Simulation summary

## monoclinic hafnia (P21/c), vacant oxygen site neighboring hafnium-site titanium, charge 0, spin 1, on the O site with 3 Hf at a mean 2.08 Å, about C1 symmetry, nucleus: Ti with 6 O at 2.04 to 2.26 Å, part of the defect and with the most spin
DD-PBE0 on HSE06 geometries results
remark: transition-metal guests' couplings missed their lab check; the orbital term is left out, and may be large
A_dip(⁴⁷Ti) (A∥ = A_iso + 2A_dip): 8.55 MHz

## sinoite (disilicon dinitride oxide), silicon-site titanium, charge -1, spin 1/2, about C1 symmetry, nucleus: Ti with 1 O at 1.84 Å and 3 N at 1.95 to 1.97 Å, part of the defect and with the most spin
HSE06 hybrid DFT results
remark: transition-metal guests' couplings missed their lab check; the orbital term is left out, and may be large
A_dip(⁴⁷Ti) (A∥ = A_iso + 2A_dip): 15.5 MHz

## C (carbon) (Fd-3m), substitutional titanium atom, charge -1, spin 1/2, about D2d symmetry, nucleus: Ti with 12 C at 1.85 to 2.58 Å, part of the defect and with the most spin
PBEsol on HSE06 geometries results
remark: transition-metal guests' couplings missed their lab check; the orbital term is left out, and may be large
A_dip(⁴⁷Ti) (A∥ = A_iso + 2A_dip): 9.66 MHz

## HfZrO4 (Pc), Ti on Hf's site, polar orthorhombic phase, Hf and Zr in alternate (001) planes, charge +2, spin 1, about C1 symmetry, nucleus: Ti with 7 O at 1.90 to 2.21 Å, part of the defect, 2.21 Å from the atom with the most spin
r2SCAN on HSE06 geometries results
remark: transition-metal guests' couplings missed their lab check; a lower, rearranged state exists; the orbital term is left out, and may be large; in a test radical the isotropic part was over 25% off the all-electron value
A_dip(⁴⁷Ti) (A∥ = A_iso + 2A_dip): 0.07 MHz

## 4H-SiC (P63mc), interstitial Ti, 4H polytype, charge +2, spin 1, about C3v symmetry, nucleus: Ti with 6 C at 2.09 to 2.34 Å and 6 Si at 2.22 to 2.53 Å, part of the defect and with the most spin
PBEsol on HSE06 geometries results
remark: transition-metal guests' couplings missed their lab check; the orbital term is left out, and may be large
A_dip(⁴⁷Ti) (A∥ = A_iso + 2A_dip): 3.15 MHz

## β-silicon nitride (P63/m), vacant nitrogen site neighboring silicon-site titanium, charge 0, spin 1/2, on the N site with 3 Si at a mean 1.73 Å, about Cs symmetry, nucleus: Ti with 4 N at 1.91 to 2.75 Å, part of the defect and with the most spin
DD-PBE0 on HSE06 geometries results
remark: transition-metal guests' couplings missed their lab check; the orbital term is left out, and may be large
A_dip(⁴⁷Ti) (A∥ = A_iso + 2A_dip): -9.33 MHz

## rutile titanium dioxide, vacant oxygen site neighboring titanium-site aluminum, charge 0, spin 1/2, about C1 symmetry, nucleus: Ti with 6 O at 1.86 to 2.04 Å, 2.8 Å from the atom with the most spin
PBEsol on HSE06 geometries results
remark: hardly checked against measurements for such a metal; the orbital term is left out, and may be large
A_dip(⁴⁷Ti) (A∥ = A_iso + 2A_dip): 3.01 MHz